DFT results

Si(110) with a single hydrogen atom chemisorbed on each first-layer silicon atom, etch step (*Si)(*SiH)2Si(OH) + HF(g) → (*SiH)2SiF(OH) + *SiH (HF breaking the Si-Si back bond), 1.25 nm² supercell / r2SCAN+rVV10 / length of the new Si-F bond in the product: 1.61 Å / length of the new Si-H bond in the product: 1.49 Å